Simulation summary

Compound, System, Functional, Remark, ⁶⁷Zn quadrupolar coupling constant C_Q [MHz]
low-density amorphous InGaZnO4 (4.75 g/cm³), "Zn atom (bonded to 4 O at 1.92 to 2.15 Å), pristine structure from quench run 6", LAK on r²SCAN geometries, such values missed their lab check; a learned potential made the glass, 27.2